| Formula | Symmetry | Functional | Result |
|---|---|---|---|
| ilmenite-type ZnGeO3 | - | an optimally tuned hybrid with spin-orbit coupling | calculated Eg 5.18 eV |
| Li3YMg4 | P4/mmm | DFT (r2SCAN) | net magnetization 0.00 μ_B/atom |
| CaHf(BO3)2(10-14) | R-3 | DFT (r2SCAN) | surface energy σ 0.98 J m-2 |
| ZrNi2Zn3 | Imm2 | DFT (r2SCAN) | volumetric mass density 8.15 g/cm^3; energy relative to competing phases 21 meV/atom; E_coh 3.57 eV per atom; electronic DOS g(EF) 0.24 per eV per atom |
| Cs2LiTbCl6 | Fm-3m | DFT (r2SCAN) | shear modulus μ 12 GPa; elastic modulus (E) 31 GPa |
| CdS2O3·2H2O | P21/c | DD-r2SCANH with spin-orbit coupling | calculated Eg 6.49 eV |
| CdBe2Se3 | Fdd2 | derived from AMSET without the carriers' screening of phonons (r2SCAN's bands fitted to HSE06's, with spin-orbit coupling), and from the phonons' Boltzmann equation (r2SCAN+rVV10) | peak p-type ZT at 600 K with the lattice thermal conductivity scaled from 300 K 0.111 |
| CuGa3P2Se2 | P-4m2 | MPB, on r2SCAN with the gap of HSE06 | minimum waveguide pitch (two guides, λ = 1550 nm) 1265 nm |
| La3InTe6 | Cmc21 | r2SCAN+rVV10 | electron DOS mass 1.17 m0; hole DOS mass 1.00 m0; closest approach in energy of the next band to the lowest conduction band in the vicinity of the CBM 0.08 eV; m*e along the lightest axis 0.40 m0; electron effective mass in the heaviest direction 1.19 m0; absolute CBM offset between spin channels 0.00 eV |
| AgGa3As2Se2 | P-4m2 | r2SCAN+rVV10 | calculated smallest direct gap 0.47 eV |
| Tb3ThN4 | Cmmm | DFT (r2SCAN) | E_f -1.90 eV per atom |
| Pt3AuB | P-62m | DFT (r2SCAN) | net magnetization 0.00 μ_B/atom |
| PrAsO4 | I41/a | DFT (r2SCAN) | volumetric mass density 5.97 g/cm^3; energy relative to competing phases -231 meV/atom |
| Sc2B3C2(111) | Cmmm | DFT (r2SCAN) | workfunction 3.34 eV |
| Ta4CoAs | P4/mcc | r2SCAN+rVV10 | calculated Eg 0.00 eV |
| TiNb5(010) | Cmmm | DFT (r2SCAN) | surface energy σ 2.17 J m-2 |